Calculated properties

[PBE+D3(BJ)] ordered Ba0.5Sr0.5FI, two-dimensional crystal: ionization energy = 6.8 eV
[LDA] MoSe2, neutral vacant Se site in a sheet, periodic cell with 36 atoms: ionization energy = 5.8 eV
[PBE] orthorhombic MgSiN2 [Pna21], (100) slab, film 5.3 angstroms in thickness: ionization energy = 4.8 eV
[HSE06@PBE] SnSi2Ge3 [Imm2], (010) slab, slab thickness 12.3 Å, H-passivated: ionization energy = 4.5 eV
[rev-vdW-DF2] ordered Sn0.5Ge0.5Se [Pmc21], two-dimensional crystal, thickness of 4 layers (remark: doubtful): ionization energy = 4.9 eV
[PBE] TaNbWSe4S2, sheet (remark: doubtful): ionization energy = 5.6 eV
[PBEsol] alpha-CdSO4 [Pmn21], (100) slab, film 6.5 angstroms in thickness: ionization energy = 7.7 eV
[PBE] Pb2OFCl [Cmme], (110) slab, film 5.3 angstroms in thickness: ionization energy = 5.5 eV
[PBE+D3] chalcopyrite MgSnAs2, (110) slab, film 4.3 angstroms in thickness: ionization energy = 5.4 eV
[WC] CsSrBr3 [Pnma], (001) slab, film 8.1 angstroms in thickness: ionization energy = 6.0 eV
[HSE06] NiNbO4 [P2/c], (001) surface, 9.9 Å film (remark: doubtful: this k-mesh is coarse for a metal): ionization energy = 8.6 eV
[LDA] ordered ZnS0.8Se0.2 [Imm2], (100) slab, film 5.7 angstroms in thickness: ionization energy = 6.0 eV
[HSE06] B2NP [R3m], (11-20) surface, 8.7 Å film: ionization energy = 5.3 eV
[LDA] ordered Sb2S1.5Te1.5 [Cm], two-dimensional crystal, 1-layer-thick film (remark: doubtful): ionization energy = 6.1 eV
[HSE06+D3(BJ)-ATM] In6P3SbAs2 [P31m], (10-10) surface, 19.2 Å film: ionization energy = 5.2 eV
[LDA] ordered HgSe0.8Te0.2 [I-4m2], (100) slab, film 8.8 angstroms in thickness: ionization energy = 5.3 eV